| Compound | Space group | System | Theory | Longest distance from Hf to its first shell of neighbours [Å] | Strain normal to the (100) plane [%] |
|---|---|---|---|---|---|
| orthorhombic HfO2 (hafnium oxide) | Pca21 | +1% isotropic strain within the (100) plane | r²SCAN | 2.254 | -0.662 |